Calculated properties

* [Cu(C3H4N2)2(OH)(H2O)2]⁺(aq), square pyramidal, doublet, ligand bound by 2 ring N, protonated at ring N ×2; ligand, in any protonation state: pyrazole: B3LYP-D4/C-PCM with no outer waters shortest bond length from Cu to the ligand's ring N 2.002 Å, longest bond length from Cu to the ligand's ring N 2.015 Å, Cu–OH bond length 1.910 Å, shortest Cu–OH2 bond length 2.085 Å, greatest copper–oxygen bond length to an aqua ligand 2.423 Å